Calculated properties

PBE predicts that tetragonal Mn2Rb3As2F [I4/mmm] has a D_calc of 4.13 g cm⁻³, a formation energy ΔE_cp relative to the most competing phases of 24 meV/atom, a cohesive energy E_c of 3.05 eV per atom and an electronic density of states at the Fermi level N(E_F) of 0.04 per eV per atom.
r2SCAN predicts that SrCaSi2N4 [Pc] has a total magnetic moment per atom of 0.00 μB/atom.
r2SCAN predicts that Ti2NiOs [Fm-3m] has an enthalpy of formation of -0.57 eV per atom.
r2SCAN+U predicts that Cs2NiF4 [P4/mmm] has an enthalpy of formation of -2.68 eV per atom.
PBE predicts that Ba4Bi2O9 [P321] has a calculated VBM–CBM gap of 0.56 eV.
r2SCAN predicts that K5BeO3I [Ima2] has a calculated VBM–CBM gap of 2.03 eV.
r2SCAN gives rhombohedral Cd2KIO6 [R3] an energy cost of O2 loss of 0.69 eV per molecule and a mass of O2 liberated in step 1 per unit mass of starting material of 3.3 %.
r2SCAN+D4 gives monoclinic P2O2F4 [P21/m] a cell volume per atom of 15.1 Å³/atom.
r2SCAN gives tetragonal AgNaSe [P4/nmm] a D_calc of 4.98 g cm⁻³, a formation energy ΔE_cp relative to the most competing phases of 86 meV/atom and a cohesive energy E_c of 2.83 eV per atom.
HSE06 gives Sc2Ti2O5Se2 [I4/mmm] a calculated VBM–CBM gap of 1.37 eV.
r2SCAN+D4 gives monoclinic IrAsTe2Cl [P21] a D_calc of 7.61 g cm⁻³ and a formation energy ΔE_cp relative to the most competing phases of 132 meV/atom.
r2SCAN+rVV10 predicts that orthorhombic Nb2CuLiSe4 [Pnnm] has an enthalpy of formation of -0.94 eV per atom.